Simulation summary

Task: estimate the B3LYP-D4/C-PCM result for the first intermediate in the aqueous cleavage of the Nb-N bond of NbO(OH)2-NHNbO(OH)2 (a cluster model of the oxidised surface of a nitride of Nb) by HF (3 further explicit waters, etchant at 1 mol/L, a path on which the metal first binds the new group; at this point: with the bond whole and a new group other than water on the metal).
Answer: length of the Nb–N bond to the leaving group 2.304 angstrom, Nb–F distance to the incoming group 2.558 angstrom and angle between the newly formed bond and the leaving-group bond 91 deg

Task: estimate the ωB97X-D3(BJ) result for the transition state of the gas-phase protolysis Nb(N(CH3)2)5 + CH3OH → Nb(N(CH3)2)4(CH3O) + HN(CH3)2 (singlet path).
Answer: length of the breaking Nb–N bond 2.24 angstrom, Mayer bond order of the breaking Nb–N bond 0.56, length of the breaking H–O bond 1.12 angstrom, Mayer bond order of the breaking H–O bond 0.62, r(Nb–O) for the bond being formed 2.32 angstrom and MBO of the forming Nb–O bond 0.43